| formula | functional | remark | maximum possible log10 k∞ at 200 °C, k∞ in s⁻¹ | maximum possible log10 k∞ at 300 °C, k∞ in s⁻¹ | maximum possible log10 k∞ at 400 °C, k∞ in s⁻¹ |
|---|---|---|---|---|---|
| gas-phase reaction Be(OiPr)2 → Be(OiPr) + OiPr | a collision-limit estimate on PBE0-D3(BJ) | not checked against measurements | -35.1 | -25.6 | -18.9 |